We ran r2SCAN+rVV10 on rock salt Al0.67Sc0.33N with Mg on 4.17% of the cation sites and O on 4.17% of the anion sites (stress-free, one quasi-random Al30Sc16Mg2N46O2 cell) and found that its effective coordination number around Al is 5.8, its average bond length of Al is 2.065 angstrom, its effective coordination number around Sc is 5.9, its average bond length of Sc is 2.163 angstrom, its effective coordination number around Mg is 5.9 and its average bond length of Mg is 2.139 angstrom.

We ran r2SCAN ΔSCF on C on Si's site next to a vacancy of N in beta-Si3N4 (P63/m) (charge -1, on the N site with 3 Si at 1.73 to 1.74 Å, atom: N with 1 C at 1.55 Å and 2 Si at 1.72 to 1.73 Å, 1.6 Å from the defect) (remark: such values missed their lab check) and found that its N 1s binding energy shift with respect to the corresponding site in the pristine bulk is -0.58 eV, its N 1s core-level binding energy shift relative to the average over N sites in the perfect crystal is -0.88 eV, its initial-state component of the nitrogen 1s XPS chemical shift, referenced to the same crystallographic site in the defect-free host is -0.31 eV and its core-hole screening component of the nitrogen 1s XPS chemical shift vs. the same crystallographic site in the defect-free crystal is -0.27 eV.

When the reaction (O)2GaMe* + H2O → (O)2Ga(OH)* + CH4 (co-reactant's ligand exchange; following O-H* + GaMe3 → O-GaMe2* + CH4 and then O-H* + O-GaMe2* → (O)2GaMe* + CH4; the grafted Ga is bonded to two O and two OH of the surface) on hydroxylated β-Ga2O3(010), with 5.8 terminal OH and 5.8 bridging OH per nm² (1.37 nm² cell) is calculated with transition-state theory on rev-vdW-DF2//r2SCAN+rVV10 (remark: r2SCAN+rVV10 missed its lab check on barriers; a higher saddle may lie on the way; a lower path may exist; the barrier may be largely the molecule's release from another site), the log rate (base 10, s⁻¹ per free site) with the gas at 1 Torr as the initial state, at 200 °C is -3.7, the log rate (base 10, s⁻¹ per free site) with the gas at 1 Torr as the initial state, at 300 °C is -2.9, the log rate (base 10, s⁻¹ per free site) with the gas at 1 Torr as the initial state, at 400 °C is -2.3, the log10 of the rate coefficient in s⁻¹ for crossing the barrier out of the adsorbed state at 100 °C is -5.8, the log10 of the rate coefficient in s⁻¹ for crossing the barrier out of the adsorbed state at 200 °C is -1.9 and the log10 of the rate coefficient in s⁻¹ for crossing the barrier out of the adsorbed state at 300 °C is 0.6.

When HBr(ads) on clean Ti(0001) (coverage 0.84 per nm², reacted: split into Br (on Ti) and H (on Ti), 1 Br-H bond opened) is calculated with vdW-DF2 (remark: the same calculation in r2SCAN+rVV10 missed its lab check; other products may be lower), the E_ads for reactive adsorption from the gas phase (negative if exothermic) is -3.82 eV.

When an O atom (bonded to 3 Ga; 2.68 Å from the defect) at an O vacancy holding two H (charge 0; as two H on metals; the missing O was bonded to 1 In, 1 Ga and 2 Zn; nearest metals Zn at 1.7 Å, Ga at 1.9 Å, Zn at 2.3 Å, In at 2.4 Å and Zn at 3.5 Å) in amorphous 1:3:2 indium-gallium-zinc oxide is calculated with r²SCAN (remark: such values missed their lab check; a learned potential made the glass), the electric quadrupole coupling constant C_Q of the O-17 nucleus is 5.85 MHz and the asymmetry parameter η of the electric field gradient tensor is 0.43.

When the gas-phase oxidative addition MoCl4 + CH3OH → MoH(CH3O)Cl4 is calculated with transition-state theory with Eckart tunneling on ωB97M-V//ωB97X-D3(BJ) (remark: this method missed its lab check on rates; needs a change of spin, so may be far slower; may be far slower at low pressure; a path in another spin may be far faster), the base-10 logarithm of the bimolecular rate constant in cm³ molecule⁻¹ s⁻¹ for the singlet path at 100 °C in the high-pressure limit is -44.7, the base-10 logarithm of the bimolecular rate constant in cm³ molecule⁻¹ s⁻¹ for the singlet path at 200 °C in the high-pressure limit is -38.3, the base-10 logarithm of the bimolecular rate constant in cm³ molecule⁻¹ s⁻¹ for the singlet path at 300 °C in the high-pressure limit is -34.1 and the base-10 logarithm of the bimolecular rate constant in cm³ molecule⁻¹ s⁻¹ for the singlet path at 400 °C in the high-pressure limit is -31.1.

When an O atom (bonded to 3 In at 1.99 to 2.11 Å) in amorphous In-Zn-O with In:Zn = 5:1 (defect-free quenched configuration #1) is calculated with LAK on r2SCAN geometries (remark: such values missed their lab check; a learned potential made the glass), the electric quadrupole coupling constant C_Q of the O-17 nucleus is 4.26 MHz.

When the gas-phase reaction Al(CH3CH(CH2)CH3)2(CH3) → Al(CH3CH(CH2)CH3)(CH3CHCH2)(CH3) + CH3 is calculated with r2SCAN-D4//PBE0-D3(BJ) (remark: not checked against measurements), the molar enthalpy of reaction at 298 K is 279.3 kJ/mol.

We ran r2SCAN+rVV10 on a slab model of the tetragonal ZrO2 (001) surface (P42/nmc, free-standing, 6 cation layers) (HF adsorbed on both surfaces at 2 per 26 Å² each, indexed to lattice parameters 3.6, 3.6 and 5.2 Å) (remark: not checked against measurements; it may have no barrier to the lower form; only metastable) and found that its deviation of the cation interplanar spacing d_1,2 from its bulk value (planes indexed from the surface, averaged over the two film surfaces) is 7.1 %, its deviation of the cation interplanar spacing d_2,3 from its bulk value (planes indexed from the surface, averaged over the two film surfaces) is -1.2 % and its deviation of the cation interplanar spacing d_3,4 from its bulk value (planes indexed from the surface, averaged over the two film surfaces) is -0.8 %.

We ran GGA-PBEsol on amorphous-phase Ta30Al45N25 (melt-quench model) (remark: a learned potential made the glass) and found that its N–N distance of closest approach is 2.51 angstrom, its shortest N–Ta nearest-neighbor distance is 1.97 angstrom, its shortest N–Al nearest-neighbor distance is 1.81 angstrom, its Ta–Ta distance of closest approach is 2.60 angstrom, its shortest Ta–Al nearest-neighbor distance is 2.59 angstrom and its Al–Al distance of closest approach is 2.50 angstrom.

When the gas-phase ion-pair formation e⁻ + CFBr2I → CBr2I⁺ + F⁻ + e⁻ is calculated with CCSD(T)//ωB97X-D3(BJ) (remark: not checked against measurements), the thermodynamic threshold energy at 0 K is 8.67 eV.

We ran transition-state theory on HSE06-D3(BJ)//r2SCAN+rVV10 on the reaction O-[C3H9Si]* + ZrCl4 → O-ZrCl3* + [C3H9Si]Cl at a full inhibitor layer of (dimethylamino)trimethylsilane (bound by SiMe3(NMe2) + H* → SiC3H9* + C2H7N; 2.8 per nm²), less one molecule per cell, on a-SiO2 slab with 4.1 surface OH per nm² (in-plane cell area 1.45 nm², pressure of the gas 10 Pa) (remark: not checked against measurements; one patch of a glass that a learned potential made; the slab has a lower form; with estimated vibrations) and found that its log10(net TOF / s⁻¹) at 150 °C, without competing reactions is -9.5, its log10(net TOF / s⁻¹) at 250 °C, without competing reactions is -7.7 and its log10(net TOF / s⁻¹) at 350 °C, without competing reactions is -6.5.

When the gas-phase electron-impact ion-pair formation H2NCH2CH2NH2 + e⁻ → CH2NH2⁺ + CH2NH2⁻ + e⁻ (parent molecule: ethylenediamine) is calculated with B2GP-PLYP-D3(BJ)//ωB97X-D3(BJ) (remark: not checked against measurements), the thermodynamic threshold energy at 0 K is 9.95 eV.

When an La atom dissolved interstitially in amorphous Si3N4 (average of the lowest-energy sites of the cells) is calculated with DD-PBE0 on r2SCAN geometries (remark: not checked against measurements; a learned potential made the glass; the guest binds to a flaw of the glass in some cells; a charge between them is left out, as it didn't stay on the guest), the charge-state transition level (+/3+) referenced to the VBM is 1.89 eV.

We ran RPBE on r2SCAN geometries on Al diffusion via vacancies in WSi2 (I4/mmm) (replacing silicon, paired with a vacancy on the Si sublattice, rich limits from elemental solids or vacancy formation energy falling to zero, secondary compounds ignored) (remark: the same calculation in r2SCAN missed its lab check; may not be converged with the cell's size; diffusion in real samples may be far faster) and found that its activation energy of diffusion with equilibrium vacancies, W-rich is 2.10 eV and its activation energy of diffusion with equilibrium vacancies, Si-rich is 2.56 eV.

When HF attack on a SiF3-OSi(OH)2F cluster representing SiO2 with Si–O bond rupture in aqueous medium (3 additional explicit water molecules, 1 M etchant, associative mechanism) is calculated with LC-ωPBE-D3(BJ)/SMD//B3LYP-D4 (remark: this method missed its lab check; in ωB97M-V/SMD it lies below a neighboring minimum, so is no barrier from that side), the TS3 free energy referenced to the free reactants (H transfer, 25 °C) is 2.3 kJ/mol.

When Ru(hfac)2(CO) adsorbed on Ru(0001) (hfac: hexafluoroacetylacetonate) is calculated with rev-vdW-DF2, the longest C-C bond length in the adsorbate is 1.53 angstrom and the maximum C-F bond length within the adsorbate is 1.38 angstrom.

When Ru(EtCp)2 adsorbed on Al-terminated RuAl(100) is calculated with detailed balance with unit sticking on optB88-vdW//rev-vdW-DF2 (remark: the same calculation in rev-vdW-DF2 missed its lab check on binding energies), the log10 of the desorption rate constant in s⁻¹ at 200 °C is 8.7, the log10 of the desorption rate constant in s⁻¹ at 300 °C is 10.2 and the log10 of the desorption rate constant in s⁻¹ at 400 °C is 11.2.

We ran ωB97X-D3(BJ) on gaseous EtOH⁺ (doublet, cation of: ethanol) and found that its Hirshfeld charge summed over the atoms of the CH3 moiety is 0.35 e, its Hirshfeld charge summed over the atoms of the CH2 moiety is 0.36 e, its Hirshfeld charge summed over the atoms of the OH moiety is 0.29 e, its Hirshfeld spin density on the CH3 group is 0.35, its Hirshfeld spin density on the CH2 group is 0.24 and its Hirshfeld spin density on the OH group is 0.41.

When the formation of [WO3(C6H4O2)(H2O)]²⁻ from [WO4]²⁻ and C6H6O2 in aqueous solution (ligand, in any protonation state: catecholate) is calculated with ωB97M-V/SMD//B3LYP-D4 with 12 explicit outer waters plus a DLPNO-CCSD(T) correction found without them (remark: not checked against measurements, and ωB97M-V/SMD's mean absolute error on binding constants is 1.8 log units), the log K at 25 °C is 5.2.

When HexSH adsorbed on W(110), with half a layer of O in threefold hollows (2×1) (coverage 0.88 per nm², intact) is calculated with vdW-DF2 (remark: at best metastable, as a reacted form is lower in r2SCAN+rVV10), the shortest bond from adsorbate S to surface W is 2.73 angstrom.

When rocksalt-structured Al0.75Sc0.25N with substitutional Hf (6.25% of cation sites) and charge-compensating cation vacancies (2.08% of cation sites) (cell and ions relaxed to zero stress, single Al32Sc12Hf3N48 SQS cell) is calculated with r2SCAN+rVV10, the volume/cation is 18.69 Å^3.

When Pd at an interstitial site (Pd_i) in zinc-blende InP (F-43m) (growth conditions chosen to minimise the dopant's formation energy, Pd chemical potential -0.83 eV referenced to the element) is calculated with r2SCAN+rVV10 with HSE06 band edges (remark: a lower state may be missing; not converged with the cell's size; not checked against measurements), the energy of formation for net charge +2 with the electron chemical potential at the VBM is 1.54 eV.

We ran ωB97X-D3(BJ) on gaseous YI (name: yttrium monoiodide) and found that its Y–I separation is 2.703 angstrom.